DFT (r2SCAN) run on Mg4Zn3 (R-3), Ag on the Mg site (Ag_Mg) (next to 8 Mg and 6 Zn), 1 in 16 finished: cell length a = 12.29 Å, c-axis lattice parameter = 5.702 Å, doped-site bond distance d_avg, averaged over the 14 nearest neighbours = 3.026 Å, change in cell volume per atom = -1.626 %
r2SCAN-L run on Mg2ZnO3 (Cmmm) finished: calculated electronic band gap = 2.55 eV
DFT-PBEsol run on Nb6WRh(1 0 0) slab (I4/mmm), 11.4 Å film finished: specific surface energy = 2.61 J/m2
rMS-RPBEl run on YCo2P2 (P-3m1), neutral P vacancy defect (Vac_P), 30-atom cell finished: DOS near E_F (about ±0.4 eV) = 0.707 states/eV per atom
DFT (LDA) run on TaW3S3Se5 (Pm) finished: DOS near E_F (about ±0.4 eV) = 0.291 states/eV per atom
DFT (r2SCAN) run on Mg4PdBi, (001) film, about 10 Å thick (on the ordered crystal's own axes), with In for the outermost Mg finished: E_vac − E_F = 3.85 eV
hybrid DFT (HSE06) run on Cs3RbLi4Si2O8 (P1) finished: calculated electronic band gap = 5.76 eV
BLYP run on Ba2SrCaSe4 (P2/m), neutral Se vacancy (next to 3 Ba, 1 Ca and 2 Sr), 32-atom cell (remark: doubtful: a missing or small moment may come from starting with too little spin, or none) finished: total magnetic moment per cell = 0.000 μ_B, largest local magnetic moment (spin contribution) = 0.000 μ_B
DFT (r2SCAN) run on Sc3Ir2NiSn3 (P-62m), In substituting for Sn, 11.1% In finished: DOS near E_F (about ±0.4 eV) = 0.356 states/eV per atom
DFT-PBEsol run on Pb5Sn2Se2Te5 (Cm), Sb substituting for Pb (site 5 of 5), 1 in 15 finished: substitution energy E_sub = 1.14 eV
r2SCAN+SOC run on InTe (Fm-3m) (remark: doubtful) finished: DOS near E_F (about ±0.4 eV) = 0.475 states/eV per atom
DFT (r2SCAN) run on TaPd3(0 0 1) slab (Pmmn), 9.7 Å film finished: E_vac − E_F = 4.79 eV
DFT (r2SCAN) run on ZrNbAlC (P-3m1), Ge on the Al site (Ge_Al), 1 in 8 finished: substitution energy E_sub = -0.37 eV
HSEsol run on FeIr2 (P-3m1) finished: DOS near E_F (about ±0.4 eV) = 0.713 states/eV per atom, spin polarization near the Fermi level = -3.11 %, largest local magnetic moment (spin contribution) = 3.403 μ_B
LAK run on Hf3Ti2Ge3 (P63/mcm), neutral Ti vacancy defect (Vac_Ti), 32-atom cell, from the pure elements (remark: doubtful: it includes the strain energy of another functional's geometry) finished: E_f = 2.41 eV
hybrid DFT (HSE06) run on Cu2HgGeS2Se2(1 1 0) slab (Fmm2), 14.0 Å film finished: calculated minimum direct band gap = 0.656 eV
DFT (LDA) run on Zr2Ti3Ge4(0 1 0) slab (P21/c), 13.8 Å film finished: DOS near E_F (about ±0.2 eV) = 0.787 states/eV per atom
r2SCAN+SOC run on La2Pd2Au3(0 0 1) slab (C2/m), 13.4 Å film finished: E_vac − E_F = 4.41 eV
DFT (r2SCAN) run on V5MnRu6 (Cmmm) (remark: not the ground state) finished: net magnetic moment μ = 0.55 Bohr magnetons per atom
DFT (r2SCAN) run on Ti2Se(1 1 0) slab (C2/m), 9.8 Å film finished: DOS near E_F (about ±0.2 eV) = 0.904 states/eV per atom
hybrid DFT (HSE06) run on La2O3(0001) slab (R-3c), 5.1 Å film finished: EA = 0.81 eV [experiment: La2O3 (P-3m1): electron affinity 1.9 eV]
DFT (r2SCAN) run on Ca2Pt6Si3 (P31m), neutral Pt vacancy defect (Vac_Pt) (10-fold site), 33-atom cell finished: largest atomic shift in the host crystal = 0.180 Å
mBJ run on NaCu3ZrTeSeS2 (Cm) finished: calculated electronic band gap = 2.00 eV
MACE-MPA-0 (machine-learned potential) run on Ca2Ir4ZnGa3 (P-4m2) finished: Voigt–Reuss–Hill shear modulus = 30.19 GPa, VRH Young's modulus = 82.71 GPa, elastic constant C11 = 140.7 GPa, elastic constant C12 = 71.14 GPa, elastic constant C13 = 97.63 GPa, elastic constant C33 = 147.0 GPa